VW3 in Immm, ε_biax = -0.8% in the (010) plane
functional: AM05
density of states within about 0.2 eV of the Fermi level: 0.399 states/eV per atom
mean Fermi velocity: 7.064 10⁵ m/s

Na2MnS2 in Ibam
functional: PET-OMat-S (machine-learned potential)
remark: not the ground state
formation energy: -0.91 eV/atom

Cu2Cr3TaS8 in R-3m, spins parallel
functional: DFT (PBEsol)
magnetic moment: 0.59 μB/atom

SbSeO in I4/mmm
functional: LAK
volume: 20.1 Å³/atom

CH4 in I-43m, 1 GPa
functional: HSE06+D3
remark: doubtful: two programs disagree under rVV10
lowest optical phonon at the zone centre (negative if imaginary): 200.0 cm⁻¹

Ge3InO in Cmcm
functional: MACE-MPA-0 (machine-learned potential)
remark: without LO-TO splitting
highest zone-center phonon: 183 cm-1

C2H10N2OTe3W in P2_1/c
functional: rVV10
electron effective mass: 2.02 m_e

CsBH2F2 in P-4m2, Pmm2-type order, 0% pairs of dissimilar atoms
functional: HSE06 hybrid DFT
energy relative to the Imm2 order: -72.55 meV/atom

Ba2ZnAsBi in P21/m, -2% biaxial strain in the (010) plane
functional: HSE06 hybrid DFT
calculated band gap: 0.79 eV

TiAlMo12 in P2/m
functional: DFT (PBEsol)
density of states within about 0.4 eV of the Fermi level: 0.618 states/eV per atom

NaZrPO5 in C2/c
functional: r2SCAN meta-GGA
density: 3.654 g/cm³
mean distance to the nearest neighbour: 1.736 Å
lattice constant a: 6.934 Å
lattice constant b: 8.739 Å
lattice constant c: 7.463 Å
β of the conventional cell: 115.2 °

CoPt2Cu3 in Pmmm, ε_biax = +1% in the (001) plane
functional: DFT-LDA
density of states within about 0.2 eV of the Fermi level: 0.735 states/eV per atom
spin polarisation near the Fermi level: -44.64 %
largest spin moment on one atom: 1.772 μB
orbital moment of the most magnetic element: 0.013 μB
energy relative to the unstrained cell: 2.780 meV/atom
mean in-plane stress, positive in tension: 3.575 GPa

Gd2Si2O7 in C2/m
functional: HSE12
largest spin moment on one atom: 6.880 μB

Au5Al in P4/mmm, ε_biax = -0.8% in the (001) plane
functional: HSE06 hybrid DFT
remark: doubtful: it relaxed to a cell whose proportions differ from the given one's by over 8%
calculated band gap: 0.00 eV

BaVAs2O8 in C2/m, ε_biax = +1% in the (001) plane
functional: r2SCAN meta-GGA
largest spin moment on one atom: 0.992 μB
energy relative to the unstrained cell: 1.120 meV/atom
mean in-plane stress, positive in tension: 1.533 GPa

C9H5F3MoO3 in P1, 8 GPa
functional: r2SCAN+D3(BJ)
remark: doubtful
electron effective mass: 5.69 m_e